Calculated properties

Si(100)-(2×1), with one Cl on each dimer atom, etch step (*Si)2SiCl2 + HCl(g) → (*Si)SiCl3 + *SiH (HCl breaking the Si-Si back bond; once the site has reacted with 1 HCl), 1.18 nm² cell; ωB97M-V//r²SCAN+rVV10 (remark: r2SCAN+rVV10 missed its lab check on barriers; includes the strain of a crowded layer); activation barrier (from the adsorbed state): 1.90 eV; transition-state energy (relative to the separated reactants): 1.72 eV; reverse barrier: 2.52 eV; overall barrier (largest rise from any state to a later one): 1.90 eV
SiO2 (amorphous, Si:OH = 6:1, model formula Si36O75H6), reaction Si-O + HCl → Si-Cl + H-O of one molecule with one Si-O bond, one bond chosen as representative, 1.64 Å long, coordination 4 O at the attacked Si and 2 Si at the leaving O, angle at that O 132°; PBE0-D3(BJ) on r²SCAN+rVV10 geometries (remark: barely checked against measurements; the glass is a bond-switching model; probably about 0.2 eV too low, to judge by coupled cluster on molecules; the highest of 2 saddles); activation barrier (from the molecule's lowest state beside the bond): 1.98 eV
α-cristobalite SiO2(101) with single silanols (one OH per surface Si) at 4.9 per nm², reaction Hf-O-H* + LaCp3 → Hf-O-La(C5H5)2* + CpH (next cycle's ligand exchange; following O-H* + HfCl4 → O-HfCl3* + HCl and then O-HfCl3* + H2O → O-HfCl2(OH)* + HCl and then O-HfCl2(OH)* + H2O → O-HfCl(OH)2* + HCl and then O-HfCl(OH)2* + H2O → O-Hf(OH)3* + HCl; the grafted Hf is bonded to one O and one OH of the surface), in-plane supercell area 1.63 nm²; r²SCAN+rVV10 (remark: this method missed its lab check on barriers); activation barrier (from the adsorbed state): 0.71 eV; transition-state energy (relative to the separated reactants): -0.81 eV; reverse barrier (from the adsorbed products): 0.55 eV; overall barrier (largest rise from any state to a later one, desorption included): 1.25 eV
amorphous phase of Hf2Si2O5N2, reaction Si-O + H2O → Si-OH + H-O of one molecule with one Si-O bond, at a typical Si–O–Si linkage of 171°, breaking bond 1.59 Å, target Si bonded to 3 O and 1 N, leaving O to 2 Si; rev-vdW-DF2 on r²SCAN+rVV10 geometries (remark: barely checked against measurements; a learned potential made the glass; other bonds change too; probably about 0.2 eV too low, to judge by coupled cluster on molecules; the search is unsure in glasses with a metal; the highest of 2 saddles; includes the molecule's move from another atom, where it may react more easily; the attacked bond doesn't fully break; a higher saddle may lie on the way); activation barrier (from the molecule's lowest state beside the bond): 2.67 eV